Computed values

Formula, Method, Valence offset (film less substrate) [eV], Conduction offset (film less substrate) [eV]
GeS2(001) (P21/c) on a GeO2(110) (P42/mnm) substrate, r2SCAN+rVV10 with HSE06 band edges, 2.02, 1.73